r2SCAN meta-GGA gives silver at the copper position in copper cobalt sulfide (space group #141) (1 out of 4) a substitutional energy of 0.93 eV.
HSE06 hybrid DFT predicts that nitrogen at the oxygen position (next to 1 Hf and 2 Ti) in HfGeZrTiO8 (space group #6) (x_N = 6.25%) has a calculated gap between the highest occupied and lowest unoccupied levels of 2.411 eV, a cell spin magnetic moment of 1 μ_B and a largest single-site spin moment (m_max) of 0.570 μ_B.
DFT (PBEsol) gives a 2D sheet of zirconium disulfide an electron affinity χ of 5.38 eV.
LAK predicts that ordered Al1.5In0.5NAs (space group #156) has a density of states within about 0.4 eV of the Fermi energy of 0.068 states/eV per atom.